Simulation summary

a mean-field microkinetic model on rev-vdW-DF2 (worse than guessing on published processes) gives thermal ALD of NbSi2 on Si-terminated NbSi2(10-12) from Nb(N(CH3)2)5, then SiH2I2 (doses: 10 Pa for 2 s then 100 Pa for 10 s, with 5 s purges) (remark: this model missed its lab check; growth from the precursor alone may be false; the model has no sink for the precursor's carbon, so any that stays limits growth; some by-products' volatility is assumed; saturation is unsure, as dense layers rebuild the surface; no growth of NbSi2, with solid Si3N4 favoured; that may be false, as this functional puts deposition too far uphill) a net per-cycle Nb growth at 200 °C of 0.00 atoms/nm² and a net per-cycle Si growth at 200 °C of 0.00 atoms/nm².